Simulation summary

rhombohedral HgCa<sub>2</sub>I<sub>4</sub> (R-3m, no. 166), free-standing 2D crystal, 1L by HISS+SOC → ionization potential 6.57 eV
monoclinic GaInNAs (Cm, no. 8), (010) surface, film 7.4 angstroms in thickness by rev-vdW-DF2 → ionization potential 4.69 eV
cubic MnCs<sub>2</sub>Cl<sub>6</sub> (Fm-3m, no. 225), (110) surface, film 7.2 angstroms in thickness by r2SCAN meta-GGA → ionization potential 7.11 eV
chalcopyrite CuBSe<sub>2</sub>, (110) surface, film 3.7 angstroms in thickness by HISS → ionization potential 6.76 eV
orthorhombic CeYbSe<sub>3</sub> (Cmcm, no. 63), (100) surface, film 4.0 angstroms in thickness by r2SCAN meta-GGA (remark: 4f levels left out) → ionization potential 5.99 eV
orthorhombic Ag<sub>2</sub>BaGeS<sub>4</sub> (I222, no. 23), (100) surface, film 10.0 angstroms in thickness by HISS (remark: doubtful: a label or description may not fit the structure that was computed) → ionization potential 6.18 eV
monoclinic MgBa<sub>2</sub>O<sub>3</sub> (C2/c, no. 15), (001) surface, film 12.5 angstroms in thickness by WC → ionization potential 3.57 eV
BaPdCl4 (Pbcn), (010) surface, 12.4 Å film by HSE06 hybrid DFT → ionization potential 6.94 eV
ZnBr<sub>2</sub> (zinc(II) bromide), neutral vacancy on the zinc sublattice in a sheet, periodic cell with 36 atoms by HISS → ionization potential 7.73 eV
rhombohedral SnS<sub>2</sub> (stannic sulfide) (R-3m, no. 166), free-standing 2D crystal, 3-layer slab by HSE12s → ionization potential 7.46 eV [experimental value: SnS2 (P-3m1): ionisation energy 6.44 eV (single crystal, 300 K, slight surface contamination, possible band bending, XPS)]
MgAg2SiSSe3 (Cm), (010) surface, 12.2 Å film by r2SCAN meta-GGA → ionization potential 5.92 eV
PtAcI, bromine incorporated on the iodine sublattice in a sheet, 25% Br-doped by DFT-LDA (remark: doubtful) → ionization potential 4.89 eV
SrAuSbTe3 (P21/m), (010) surface, 11.0 Å film by mTASK → ionization potential 4.49 eV
tetragonal Ti<sub>5</sub>Se<sub>4</sub> (I4/m, no. 87), (001) surface, film 3.4 angstroms in thickness by DFT (PBEsol) → ionization potential 3.90 eV
orthorhombic InHg<sub>2</sub>RbTe<sub>4</sub> (I222, no. 23), (010) surface, film 8.8 angstroms in thickness by HISS+SOC → ionization potential 6.12 eV
ramsdellite titanium(IV) oxide (Pnma, no. 62), (100) surface, film 14.1 angstroms in thickness by MS2 → ionization potential 8.17 eV [experimental value: TiO2 (phase not stated): ionisation energy 7.3 eV]